According to r2SCAN+rVV10, V$_{3}$Te$_{2}$Se [Pmma] has a D$_{calc}$ of 6.40 g/cc, an E$_{compound}$ − E$_{competing}$ phases of 15 meV/atom and an atomization energy per atom of 4.51 eV/atom. According to r²SCAN, Cu$_{2}$Hf$_{2}$O$_{5}$ (copper hafnium oxide) [C2/m] has a D$_{calc}$ of 7.58 g/cc, an E$_{compound}$ − E$_{competing}$ phases of 124 meV/atom and an atomization energy per atom of 6.44 eV/atom.